Simulation summary

Crystal  System  Method  Remark  ΔE_f(added O), O2 reference at 0 K, uncorrected [eV]
W/o-Hf0.5Zr0.5O2/W stack in short circuit ((001)-oriented Pca2_1 film, (110)-oriented metal)  8 cation planes, ordered alloy, bcc W strained to fit, abrupt single-domain slab, polarization taken from cubic fluorite, bottom to top, O interstitial sitting between cation planes 2 and 3 from the bottom, one per 79 Å², neutral cell  LDA on r2SCAN+rVV10 geometries  not checked against measurements; the added atom left the layer that it was put in  -1.35
shorted metal-ferroelectric-metal structure of Pca2_1 Hf0.5Zr0.5O2(001) with Ti-terminated TiN(111) as top and bottom electrodes  8 cation planes thick, ordered alloy, rock-salt TiN strained to fit the film, abrupt single-domain model, polarization counted from cubic fluorite, polarized from bottom to top, with one added O atom between cation planes 5 and 6 from the bottom, one per 79 Å², neutral cell  PBEsol on r2SCAN+rVV10 geometries  not checked against measurements; the added atom left the layer that it was put in; the film became distorted at an interface  -4.35
Mo/o-Hf0.5Zr0.5O2/Mo stack in short circuit ((001)-oriented Pca2_1 film, (110)-oriented metal)  8 cation planes, ordered alloy, bcc Mo strained to fit, abrupt single-domain slab, polarization taken from cubic fluorite, bottom to top, O interstitial sitting between cation planes 1 and 2 from the bottom, one per 79 Å², neutral cell  PBEsol with a finer k-mesh on r2SCAN+rVV10 geometries  not checked against measurements; the defect may be spread over several sites  -2.09